Calculated properties

DFT (PBEsol) predicts that Al substituting for Fe (next to 4 Fe, 4 Ni and 4 Pt) in Fe3CoPt2Ni2 (space group Pmmm) (1 in 12) has an electronic density of states near the Fermi level (within about 0.4 eV) of 0.838 states/eV per atom, a degree of spin polarisation around EF of -38.03 %, a total spin magnetic moment of the cell of 44.82 Bohr magnetons and a largest on-site spin moment of 2.854 Bohr magnetons.
DFT-LDA predicts that N on the O site (next to 2 Ta) in Ba₃ScTa₂O₉ (space group P3̄m1, No. 164) (1/18 substitution) has an electronic density of states near the Fermi level (within about 0.4 eV) of 0.147 states/eV per atom.
vdW-DF2 gives Cd on the Ag site in TiAg₂ (space group P6/mmm, No. 191) (1/18 substitution) an electronic density of states near the Fermi level (within about 0.4 eV) of 0.830 states/eV per atom.
HSE06 hybrid DFT predicts that Fe on the Cu site in LiCu₂Si (space group Fm3̄m, No. 225) (1/16 substitution) has an electronic density of states near the Fermi level (within about 0.4 eV) of 0.186 states/eV per atom, a degree of spin polarisation around EF of -1.84 % and a largest on-site spin moment of 3.009 Bohr magnetons.
v2-sregTM predicts that a neutral Sc vacancy in Sc₂FePt (space group Fm3̄m, No. 225) (32-atom host supercell) has an electronic density of states near the Fermi level (within about 0.4 eV) of 0.552 states/eV per atom.
rMS-RPBEl gives Bi on the Sb site in RhZnSb (space group F4̄3m, No. 216) (1/8 substitution) an electronic density of states near the Fermi level (within about 0.4 eV) of 0.541 states/eV per atom.
r2SCAN meta-GGA gives Li on the Ge site in Fe₁₃Ge₃ (space group Pm3̄m, No. 221) (1/6 substitution) an electronic density of states near the Fermi level (within about 0.4 eV) of 0.625 states/eV per atom, a degree of spin polarisation around EF of -41.24 %, a total spin magnetic moment of the cell of 63.42 Bohr magnetons and a largest on-site spin moment of 2.712 Bohr magnetons.
r2SCAN+rVV10 gives In on the Mg site in MgCu₂Zn₄ (space group I4/mmm, No. 139) (1/4 substitution) an electronic density of states near the Fermi level (within about 0.4 eV) of 0.286 states/eV per atom.
HSE03 predicts that Al on the Ge site (next to 4 Mo and 2 Ni) in Ni₂MoGe₃ (space group Pmc2₁, No. 26) (1/12 substitution) has an electronic density of states near the Fermi level (within about 0.4 eV) of 0.228 states/eV per atom.
EV93 predicts that Sr₂LuWO₆ (space group C2/m, No. 12) has an electronic density of states near the Fermi level (within about 0.4 eV) of 0.389 states/eV per atom.
HSE06 hybrid DFT gives Pb on the Ga site in Mg₂Rh₅GaB₂ (space group P4/mbm, No. 127) (1/4 substitution) an electronic density of states near the Fermi level (within about 0.4 eV) of 0.205 states/eV per atom.
optB88-vdW predicts that BaSrIr2 (space group Pmc21) has an electronic density of states near the Fermi level (within about 0.4 eV) of 0.547 states/eV per atom.
HSE06 hybrid DFT gives a neutral Ga vacancy (4-fold site) in Ca₂InGa₃Al₄ (space group P4̄m2, No. 115) (40-atom host supercell) an electronic density of states near the Fermi level (within about 0.4 eV) of 0.232 states/eV per atom.
vdW-DF-cx predicts that C on the N site in Sr₄CaB₃N₆ (space group Im3̄m, No. 229) (1/12 substitution) has an electronic density of states near the Fermi level (within about 0.4 eV) of 0.302 states/eV per atom.
r2SCAN meta-GGA gives Ta₈CaPd₇ (space group Cm, No. 8) (intermediate pair) (remark: doubtful: the average over energy may be far from the value at the Fermi level itself, and can even change the other way) an electronic density of states near the Fermi level (within about 0.4 eV) of 0.708 states/eV per atom.
HISS predicts that neutral S on the Se site (site 3 of 3) in Pt₅S₄Se₃Te₃ (space group P1, No. 1) (30-atom host supercell) has an electronic density of states near the Fermi level (within about 0.4 eV) of 0.127 states/eV per atom.
DFT (PBEsol) predicts that Cu on the Au site (5-fold site) in La₂IrAu₃Ga₄ (space group C222, No. 21) (1/9 substitution) has an electronic density of states near the Fermi level (within about 0.4 eV) of 0.570 states/eV per atom.
BEEF-vdW gives In2GaS4 (space group P21/m) an electronic density of states near the Fermi level (within about 0.4 eV) of 0.245 states/eV per atom and a mixing enthalpy with respect to R3̄m In₃S₄ and R3̄m Ga₃S₄ of 10.53 meV per atom.
DFT (PBEsol) predicts that a neutral Si vacancy in inverse Heusler Fe₂CoSi (space group F4̄3m, No. 216) (32-atom host supercell) has an electronic density of states near the Fermi level (within about 0.4 eV) of 0.705 states/eV per atom, a degree of spin polarisation around EF of 14.64 %, a total spin magnetic moment of the cell of 36.72 Bohr magnetons and a largest on-site spin moment of 2.587 Bohr magnetons.
r2SCAN meta-GGA predicts that neutral Xe in an interstitial position in Ti₃TaC₂ (space group R3̄m, No. 166) (24-atom host supercell) has an electronic density of states near the Fermi level (within about 0.4 eV) of 0.568 states/eV per atom.
DFT (PBEsol) predicts that a neutral Zn vacancy in Nb₂Rh₃Zn (space group P4/mmm, No. 123) (24-atom host supercell) has an electronic density of states near the Fermi level (within about 0.4 eV) of 0.837 states/eV per atom.
DFT (PBEsol) gives a neutral Pd-on-Fe antisite in Fe4PtPd3 (space group Cmmm) (32-atom cell) an electronic density of states near the Fermi level (within about 0.4 eV) of 0.767 states/eV per atom, a degree of spin polarisation around EF of -49.67 %, a total spin magnetic moment of the cell of 49.8 Bohr magnetons and a largest on-site spin moment of 2.999 Bohr magnetons.
HSE12 gives a neutral Ta vacancy in TaFe₄Zn (space group F4̄3m, No. 216) (24-atom host supercell) an electronic density of states near the Fermi level (within about 0.4 eV) of 0.395 states/eV per atom, a degree of spin polarisation around EF of -23.94 %, a total spin magnetic moment of the cell of 40.16 Bohr magnetons and a largest on-site spin moment of 2.977 Bohr magnetons.
AM05 predicts that Ru₆RhAl₇ (space group P4/mmm, No. 123) has an electronic density of states near the Fermi level (within about 0.4 eV) of 0.697 states/eV per atom.
r2SCAN meta-GGA predicts that SrCa2Pt8Pd (space group C2/m) has an electronic density of states near the Fermi level (within about 0.4 eV) of 0.571 states/eV per atom.
r2SCAN meta-GGA gives Cu on the Pt site in L12 Pt₃In (space group Pm3̄m, No. 221) (1/24 substitution) an electronic density of states near the Fermi level (within about 0.4 eV) of 0.633 states/eV per atom.
HSE06 hybrid DFT gives a neutral Ni-on-Au antisite in Ni7Au2 (space group P-31m) (27-atom cell) an electronic density of states near the Fermi level (within about 0.4 eV) of 0.284 states/eV per atom, a degree of spin polarisation around EF of -37.45 %, a total spin magnetic moment of the cell of 20.35 Bohr magnetons and a largest on-site spin moment of 1.130 Bohr magnetons.
r2SCAN+SOC gives V6RhPt (space group Pm-3) an electronic density of states near the Fermi level (within about 0.4 eV) of 1.036 states/eV per atom.
DFT (PBEsol) predicts that neutral B on the vanadium site in TaVB₃ (space group Cmcm, No. 63) (50-atom host supercell) has an electronic density of states near the Fermi level (within about 0.4 eV) of 0.314 states/eV per atom.
SCAN+rVV10 gives Cl on the N site in Ba₂PdCuN (space group P4/mmm, No. 123) (1/6 substitution) an electronic density of states near the Fermi level (within about 0.4 eV) of 0.264 states/eV per atom.
HSE06 hybrid DFT gives CaIrCoSi2 (space group I-4m2) an electronic density of states near the Fermi level (within about 0.4 eV) of 0.245 states/eV per atom.
HSE06 hybrid DFT gives neutral H in an interstitial position in CaSc₂In₉ (space group P4/mmm, No. 123) (24-atom host supercell) an electronic density of states near the Fermi level (within about 0.4 eV) of 0.380 states/eV per atom.